Calculations on KLi$_{2}$P (potassium lithium phosphide) (space group R3m) with DFT-LDA yield a formation energy of -0.6 eV per atom. With AM05, we obtain for Pd$_{6}$CuAu$_{2}$Zn$_{3}$ intermetallic (space group Cmmm) (remark: doubtful: it includes the strain energy of another functional's geometry) an energy of mixing from Pd2AuZn and Pd2CuZn in the P4/mmm structure of 12.93 meV/atom. Calculations on CdCoSnSe4 (space group I-4) with DFT (PBEsol) (remark: not the ground state) yield a lowest optical phonon at the zone centre (negative if imaginary) of 54.25 cm⁻¹. Calculations on bixbyite In$_{2}$O$_{3}$ (space group Ia$\bar{3}$) (-1.2% (001) biaxial strain) with PET-OMAD-S+D3(BJ) (machine-learned potential) yield an energy relative to the unstrained cell of 2.846 meV/atom and a mean in-plane stress, positive in tension of -2.949 GPa. With LDA (VWN), we obtain for Ta$_{3}$W intermetallic (space group P4/mmm) a density of states within about 0.2 eV of the Fermi level of 1.088 states/eV per atom and a mean Fermi velocity of 5.699 10⁵ m/s. Calculations on TaMo$_{2}$ intermetallic (space group Cmcm) with DFT (r2SCAN) yield a density of states within about 0.2 eV of the Fermi level of 0.495 states/eV per atom, a Drude plasma energy (mean over directions) of 7.146 eV and a resistivity times mean free path, ρλ (mean over directions) of 8.130 10⁻¹⁶ Ω m². With r2SCAN-L, we obtain for Mo$_{2}$IrRh intermetallic (space group P4/mmm) ((001) in-plane biaxial strain of +2.4%, no out-of-plane cell relaxation) a density of states within about 0.2 eV of the Fermi level of 0.570 states/eV per atom, a mean Fermi velocity of 6.380 10⁵ m/s, an energy relative to the unstrained cell of 31.66 meV/atom and a mean in-plane stress, positive in tension of 14.09 GPa. With rMS-RPBEl, we obtain for WZrSi$_{2}$ (tungsten zirconium silicide) (space group Imm2) a density of states within about 0.2 eV of the Fermi level of 0.356 states/eV per atom and a mean Fermi velocity of 5.453 10⁵ m/s.